First-principles data

L10 MnPd (space group P4/mmm) was studied in PBE, where its electronic DOS in a window of about ±0.4 eV centered on the Fermi energy equals 0.478 states/eV per atom and its largest local spin magnetic moment μ_spin equals 3.799 Bohr magnetons. As measured, MnPd (CuAuI type, P4/mmm) has an ordered moment of 4.4 μB (for Mn, 298 K, neutron diffraction).
Within PBE, V₄InC₃ (space group No. 194) (+4.5% biaxial strain in the (0001) plane) is found to have an electronic DOS in a window of about ±0.4 eV centered on the Fermi energy of 0.710 states/eV per atom, an E_strain of 55.50 meV/atom and an average of the two in-plane principal stresses (tension taken as positive) of 15.56 GPa.
Within r2SCAN+rVV10, TiMoSi₄ (space group No. 13) is found to have an electronic DOS in a window of about ±0.4 eV centered on the Fermi energy of 0.365 states/eV per atom.
NiAs (space group Cmc21) was studied in r²SCAN, where its electronic DOS in a window of about ±0.4 eV centered on the Fermi energy equals 0.480 states/eV per atom.
Within LDA, Au4Cu2Pd3In3 (space group P3m1) is found to have an electronic DOS in a window of about ±0.4 eV centered on the Fermi energy of 0.481 states/eV per atom.
Within PBEsol, Rh₅B₄ (space group No. 194) (at 10 GPa) (remark: doubtful) is found to have an electronic DOS in a window of about ±0.4 eV centered on the Fermi energy of 0.311 states/eV per atom.
monoclinic Nb₆C₅ (+1.2% uniaxial strain along [100]) was studied in revPBE, where its electronic DOS in a window of about ±0.4 eV centered on the Fermi energy equals 0.356 states/eV per atom.
Within MS2, AlB2N3 (space group P3m1) (at 4 GPa) is found to have an electronic DOS in a window of about ±0.4 eV centered on the Fermi energy of 0.277 states/eV per atom.
Within LAK, Mg₂LaPt₉ (space group No. 166) is found to have an electronic DOS in a window of about ±0.4 eV centered on the Fermi energy of 0.580 states/eV per atom.
Within PBEsol, Ti₃V₂Si₃ (space group No. 193) (-1% biaxial strain in the (10-10) plane) is found to have an electronic DOS in a window of about ±0.4 eV centered on the Fermi energy of 0.665 states/eV per atom, an E_strain of 2.948 meV/atom and an average of the two in-plane principal stresses (tension taken as positive) of -3.394 GPa.
RuCoNi₂Si₈ (space group No. 65) (+2.25% biaxial strain in the (001) plane) was studied in r²SCAN, where its electronic DOS in a window of about ±0.4 eV centered on the Fermi energy equals 0.246 states/eV per atom, its E_strain equals 11.60 meV/atom and its average of the two in-plane principal stresses (tension taken as positive) equals 5.818 GPa.
Within PBE, Ag₃Cu₃Sn₂ (space group No. 38) (+0.5% uniaxial strain along [010]) is found to have an electronic DOS in a window of about ±0.4 eV centered on the Fermi energy of 0.266 states/eV per atom, an E_strain of 0.062 meV/atom and an applied uniaxial stress (σ > 0 for tension) of 0.294 GPa.
Within GFN1-xTB (tight binding), TaW₃S₄Se₄ (space group No. 156) is found to have an electronic DOS in a window of about ±0.4 eV centered on the Fermi energy of 0.262 states/eV per atom.
Within PBE, ScFe₆Sn₆ (space group No. 191) is found to have an electronic DOS in a window of about ±0.4 eV centered on the Fermi energy of 0.769 states/eV per atom, an electron spin polarization in an energy window around EF of -28.69 % and a largest local spin magnetic moment μ_spin of 2.227 Bohr magnetons.
Na₂MoO₃ (space group No. 12) was studied in r²SCAN, where its electronic DOS in a window of about ±0.4 eV centered on the Fermi energy equals 0.300 states/eV per atom.
magnetite (Fe3O4) (space group Fd-3m) was studied in AM05+U, where its electronic DOS in a window of about ±0.4 eV centered on the Fermi energy equals 0.692 states/eV per atom, its electron spin polarization in an energy window around EF equals -6.98 % and its largest local spin magnetic moment μ_spin equals 4.064 Bohr magnetons. Measurements on it find an ordered moment of 3.7 μB (powder, for Fe, 298 K, B (octahedral) site, room temperature uncertain).
ZrWN2 (space group P-6) (-3% biaxial strain in the (0001) plane) was studied in PBE, where its electronic DOS in a window of about ±0.4 eV centered on the Fermi energy equals 0.161 states/eV per atom, its E_strain equals 40.81 meV/atom and its average of the two in-plane principal stresses (tension taken as positive) equals -18.58 GPa.
PtGa₄ (space group No. 69) was studied in PBE, where its electronic DOS in a window of about ±0.4 eV centered on the Fermi energy equals 0.414 states/eV per atom and its highest phonon frequency at q = 0 for the cell used in the calculation equals 250.3 cm^-1.
Within LDA, VCoNiSi₃ (space group No. 160) is found to have an electronic DOS in a window of about ±0.4 eV centered on the Fermi energy of 0.573 states/eV per atom.
Within LDA, W₆AlSiC₄ (space group No. 187) (+2% uniaxial strain along [1-100]) is found to have an electronic DOS in a window of about ±0.4 eV centered on the Fermi energy of 0.597 states/eV per atom.
Within LDA, CsCl-type MnNi (remark: not the ground state) is found to have an electronic DOS in a window of about ±0.4 eV centered on the Fermi energy of 0.952 states/eV per atom and a largest local spin magnetic moment μ_spin of 3.182 Bohr magnetons.
Within r²SCAN, Si₂GeSn (space group No. 8) is found to have an electronic DOS in a window of about ±0.4 eV centered on the Fermi energy of 0.098 states/eV per atom.
TaWMo₂Se₈ (space group No. 8) (+1.5% uniaxial strain along [001]) was studied in PBE (remark: doubtful), where its electronic DOS in a window of about ±0.4 eV centered on the Fermi energy equals 0.264 states/eV per atom.
Suzuki-type Li₆CoCl₈ was studied in r²SCAN (remark: doubtful: the average over energy may be far from the value at the Fermi level itself, and can even change the other way), where its electronic DOS in a window of about ±0.4 eV centered on the Fermi energy equals 0.256 states/eV per atom and its electron spin polarization in an energy window around EF equals -99.76 %.
Within PBE, Hf3CN2 (space group C2/m) (C2/m order with 44% unlike pairs) is found to have an electronic DOS in a window of about ±0.4 eV centered on the Fermi energy of 0.249 states/eV per atom.
Mg₂Cu (space group No. 180) (-1% uniaxial strain along [1-100]) was studied in PBEsol, where its electronic DOS in a window of about ±0.4 eV centered on the Fermi energy equals 0.331 states/eV per atom, its E_strain equals 0.512 meV/atom and its applied uniaxial stress (σ > 0 for tension) equals -0.746 GPa.
Within r²SCAN, HfV₄C₃ (space group No. 194) (+1% uniaxial strain along [0001]) is found to have an electronic DOS in a window of about ±0.4 eV centered on the Fermi energy of 0.669 states/eV per atom, an E_strain of 1.136 meV/atom and an applied uniaxial stress (σ > 0 for tension) of 3.374 GPa.
La₅Sn₃ (space group No. 193) was studied in PBE, where its electronic DOS in a window of about ±0.4 eV centered on the Fermi energy equals 1.087 states/eV per atom.
Within PBEsol, W₅Mo₂N₇ (space group No. 187) (+1% uniaxial strain along [0001]) is found to have an electronic DOS in a window of about ±0.4 eV centered on the Fermi energy of 0.525 states/eV per atom, an E_strain of 1.742 meV/atom and an applied uniaxial stress (σ > 0 for tension) of 5.492 GPa.
Na₄Mn₄PAs₃ (space group No. 25) (spins ferromagnetic) was studied in PBEsol, where its electronic DOS in a window of about ±0.4 eV centered on the Fermi energy equals 0.588 states/eV per atom, its electron spin polarization in an energy window around EF equals -12.75 % and its largest local spin magnetic moment μ_spin equals 1.702 Bohr magnetons.
Si₈GeCSn₆ (space group No. 8) (+2.4% uniaxial strain along [001]) was studied in PBE, where its electronic DOS in a window of about ±0.4 eV centered on the Fermi energy equals 0.210 states/eV per atom, its E_strain equals 2.253 meV/atom and its applied uniaxial stress (σ > 0 for tension) equals 1.424 GPa.
Within PBE, Pb₂SiGe₃ (space group No. 156) is found to have an electronic DOS in a window of about ±0.4 eV centered on the Fermi energy of 0.323 states/eV per atom.